Computed values

## PbNiLuLi in F-43m, (001) biaxial strain, ε = +1%
PBE0-1/3 results
remark: doubtful: the k-points may have missed a band edge, or a crossing of bands
calculated direct band gap: 1.485 eV

## Cu₂InRh in Pmm2, with the lattice vectors of RhAgCu₂
PET-OMAD-S (machine-learned potential) results
G_VRH: 65.67 GPa
E_Hill: 177.7 GPa
Voigt-Reuss-Hill Poisson ratio ν_VRH: 0.353
polycrystalline longitudinal sound velocity: 5.182 km s⁻¹
isotropic aggregate V_S: 2.470 km s⁻¹
elastic-constant Debye temperature T_D: 349.1 K

## Sb4Te3 in R-3m, -4.5% uniaxial strain along [11-20], other dimensions held
r2SCAN results
calculated bandgap energy: 0.00 eV

## In₃PtPd₂Ti₃ in P-62m, [0001] axis strained by +3.6%, remaining dimensions unchanged
HISS results
remark: doubtful
energy difference ΔE with respect to the unstrained lattice: 9.410 meV/atom
σ (uniaxial, tension positive): 4.280 GPa

## BeMg₃N₂O in P4/mmm
r2SCAN results
cell volume per atom: 10.2 Å^3/atom

## Zn₃Nb₄ in P6/mmm
HSE06 results
ΔH_f: -0.16 eV per atom

## C₁₀H₁₂As₂O₈S₂ in P-1
r2SCAN+D3(BJ) results
ΔH_f: -0.40 eV per atom

## Al₂CuPSe₂ in I-4m2
LDA results
ΔH_f: -0.63 eV per atom

## Ni₉Fe₂Cr in P4/mmm
SevenNet-l3i5 (machine-learned potential) results
c44: 107.3 GPa
Voigt-Reuss-Hill Poisson ratio ν_VRH: 0.321
polycrystalline longitudinal sound velocity: 5.928 km s⁻¹
isotropic aggregate V_S: 3.046 km s⁻¹
elastic-constant Debye temperature T_D: 455.3 K

## Co₂C in Pnnm, uniaxially strained by -0.8% along [001]
r2SCAN results
mean density of states in a window of roughly ±0.2 eV centred on E_F: 0.893 states/eV per atom
energy difference ΔE with respect to the unstrained lattice: 0.589 meV/atom
σ (uniaxial, tension positive): -2.666 GPa

## Sn₄Pd in Ccce, [100] axis strained by +3%, remaining dimensions unchanged
LAK results
remark: doubtful
mean density of states in a window of roughly ±0.2 eV centred on E_F: 0.373 states/eV per atom

## ZnAuNi₂ in P4/mmm, P = 2.5 GPa
HISS results
remark: doubtful: the cell isn't fully relaxed
calculated bandgap energy: 0.00 eV

## RuIrO₃ in Pm-3m
r2SCAN+SOC results
remark: doubtful
mean density of states in a window of roughly ±0.2 eV centred on E_F: 1.054 states/eV per atom
largest local spin magnetic moment μ_spin: 2.059 Bohr magnetons
magnitude of the largest atomic orbital magnetic moment: 1.002 Bohr magnetons

## Ir₂SrBa₃O₉ in P-3m1
PBEsol results
ΔH_f: -1.92 eV per atom

## C₁₈H₁₀Cl₂O₂S₂ in P-1, uniaxially strained by -3.6% along [100]
rVV10 results
remark: doubtful
hole effective mass (harmonic mean over directions): 6.040 m₀

## Ca₅B₃O₉F in Cm, +2.25% [100]/[010] shear strain
vdW-DF results
remark: doubtful
hole effective mass (harmonic mean over directions): 3.056 m₀

## Pt₂VS₂Se₄ in P-3m1, AFM, alternating (0001) planes
rev-vdW-DF2 results
cell volume per atom: 19.9 Å^3/atom

## Sr4In6O12S in I-43m
r2SCAN results
calculated bandgap energy: 1.97 eV

## RhCo₅MoTa in P4/mmm
LDA results
remark: doubtful: it includes the strain energy of another functional's geometry
ΔH_f: -0.25 eV per atom

## CeNiSi in I41md
MACE-MPA-0 (machine-learned potential) results
G_VRH: 23.59 GPa
E_Hill: 65.53 GPa
c11: 131.3 GPa
c12: 65.78 GPa
c13: 89.45 GPa
c33: 142.4 GPa

## bct In
r2SCAN+D3(BJ) results
mean density of states in a window of roughly ±0.2 eV centred on E_F: 0.400 states/eV per atom
avg. Fermi velocity v_F: 16.38 10⁵ m/s

## Sc3Se2S2 in C2/m, +2% uniaxial strain along [010]
AM05 results
calculated bandgap energy: 0.00 eV

## Hg₂K₂STeSe in Cm
HSE06 results
calculated direct band gap: 1.349 eV

## Al₂CdC in P6₃/mmc
HSE06 results
calculated bandgap energy: 0.00 eV

## Zr4PtIn2Ga in I4mm
HSE03 results
remark: doubtful: it includes the strain energy of another functional's geometry
energy relative to the I4/mmm ordering: -0.836 meV/atom

## ScSi2 in P6/mmm
HSE06 results
remark: doubtful: it includes the strain energy of another functional's geometry
ΔE (vs. Cmcm phase): 169.4 meV/atom

## NiPtBa₂Se₆ in Fm-3m
PBEsol results
ΔH_f: -0.80 eV per atom

## Fe₄KF₁₃ in I-4
PBE+U results
a: 9.289 Å
unit-cell parameter c: 5.021 Å

## Mg2Zn3S4Se in Imm2
r2SCAN results
remark: doubtful
hole effective mass (harmonic mean over directions): 0.564 m₀

## UFe2Si2 in I4/mmm, +2.25% biaxial strain in the (001) plane
LDA results
magnetic moment per atom: 0.00 μ_B/atom

## Co6CAs2 in P-31m, at 10 GPa
PBEsol results
mean density of states in a window of roughly ±0.2 eV centred on E_F: 0.987 states/eV per atom
DOS spin polarization near E_F: -17.42 %
largest local spin magnetic moment μ_spin: 0.601 Bohr magnetons

## V₃NbSe₆Te₂ in P3m1
r2SCAN+D3(BJ) results
DOS spin polarization near E_F: 1.41 %
largest local spin magnetic moment μ_spin: 1.224 Bohr magnetons